Crystal & Symmetry & System & Method & Remark & Result \\
\hline
MgY2S3 & I4/mmm, tetragonal & (1 0 0) slab, film 7.6 angstroms in thickness & PBEsol & doubtful & density of states within about 0.2 eV of the Fermi energy 0.402 states/eV per atom \\
PbS & P6_3/mmc, hexagonal & (11-20) slab, film 10.2 angstroms in thickness & LDA & doubtful: it includes the strain energy of another functional's geometry & γ_surf 0.56 J/m^2 \\
Sc4Rh2PtGa & R-3m, rhombohedral & Zn on the Ga site (Zn_Ga), 1 of 4 replaced & r²SCAN+SOC & doubtful: it includes the strain energy of another functional's geometry & substitutional energy 0.39 eV \\
KNa2YBr6 & R3, rhombohedral & - & HSE06 & - & calculated energy gap 5.79 eV \\
W3MoS5Te3 & P3m1, trigonal & Bi on the Te site (Bi_Te) (site 1 of 3), 1 of 9 replaced & optB88-vdW & doubtful: it includes the strain energy of another functional's geometry & substitutional energy 0.94 eV \\
BaIr2In5 & Immm, orthorhombic & - & PET-MAD-S 1.6 (machine-learned potential) & - & lowest zone-center optical phonon frequency (negative if imaginary) 36.12 1/cm \\
BeCd3Te4 & I-42m, tetragonal & (1 0 0) slab, film 15.7 angstroms in thickness & HSEsol & - & CBM depth below vacuum 4.59 eV \\
Ca3Pt2In3 & P-62m, hexagonal & (10-10) slab, film 6.4 angstroms in thickness & v2-sregTM & doubtful & density of states within about 0.2 eV of the Fermi energy 0.737 states/eV per atom \\
Ru7Ni3 & P-6m2, hexagonal & Co on the Ru site (Co_Ru) (site 2 of 4), doped with 4.76% cobalt & r²SCAN & - & lattice constant a 2.665 Å; cell length c 20.66 Å; average of the 12 shortest interatomic distances from the doping site 2.631 Å; atomic volume change ΔΩ/Ω0 -0.697 % \\
RuNi3Ge2 & Pmc2_1, orthorhombic & - & PET-OMat-S (machine-learned potential) & - & E_form -0.25 eV/atom \\
Pd5InSe & P4/mmm, tetragonal & Te on the Se site (Te_Se), 1 of 4 replaced & r²SCAN-L & doubtful: it includes the strain energy of another functional's geometry & substitutional energy -0.19 eV \\
ScFeC2 & P4/nmm, tetragonal & (1 0 0) slab, film 8.3 angstroms in thickness & r²SCAN & - & calculated energy gap 0.00 eV \\
HgS & P4_2/mnm, tetragonal & (1 0 1) slab, film 14.4 angstroms in thickness & HSE06 & - & CBM depth below vacuum 3.52 eV \\
ZnWO4 & P2_1/c, monoclinic & (0 1 0) slab, film 11.7 angstroms in thickness & HSE06 & doubtful: the cells may differ in a second way, such as a distortion that only some of them made, so their differences needn't come from the stated change & calculated energy gap 3.95 eV \\
Mg2RhAl4Ge2 & C2/m, monoclinic & Sn on the Al site (Sn_Al), 1 of 16 replaced & BLYP & doubtful: it includes the strain energy of another functional's geometry & substitutional energy 1.64 eV \\
InCoTiSe3 & P21/m & neutral Co interstitial, 36-atom cell, from the pure elements & PET-OMat-S (machine-learned potential) & - & ΔEf 0.59 eV \\
Ba2LaFeO6 & Fm-3m & neutral O vacancy, 30-atom cell & DD-RSH-CAM & not the ground state; doubtful & calculated maximum gap around the Fermi energy 0.842 eV \\
ordered Bi2Te0.5Se2.5 & Cm, monoclinic & - & r²SCAN+D3(BJ) & - & calculated energy gap 0.51 eV \\
Ga2Al2P3Sb & C2, monoclinic & neutral antisite P on the Al sublattice (P_Al), 32-atom supercell & sX-LDA & - & calculated maximum gap around the Fermi energy 0.321 eV; calculated energy of the lowest unoccupied state relative to the highest occupied state 0.137 eV; net μ_spin per cell 0.000 Bohr magnetons; largest local magnetic moment (spin contribution) 0.000 Bohr magnetons \\
Mn2GaGe & I4mm, tetragonal & (1 1 0) slab, film 7.7 angstroms in thickness & HSE06 & doubtful: it includes the strain energy of another functional's geometry & γ_surf 0.98 J/m^2 \\
La2PTe & R-3m, rhombohedral & neutral vacant P site (Va_P), 28-atom supercell & r²SCAN & - & average nearest-neighbor outward relaxation at the defect site 0.102 Å; maximum host-atom displacement 0.106 Å \\
PtPd & P-6m2, hexagonal & neutral vacant Pt site (Va_Pt), supercell of 36 atoms, under platinum-rich conditions & optPBE-vdW & doubtful: it includes the strain energy of another functional's geometry & ΔEf 0.95 eV \\
AgIn2SbTe2 & Cmc2_1, orthorhombic & (1 1 0) slab, film 13.7 angstroms in thickness & r²SCAN+D4 & - & CBM depth below vacuum 3.98 eV \\
NbWMoCo5 & Amm2, orthorhombic & - & LDA & - & density of states within about 0.4 eV of the Fermi energy 1.149 states/eV per atom; near-EF spin polarization -0.19 %; largest local magnetic moment (spin contribution) 0.365 Bohr magnetons \\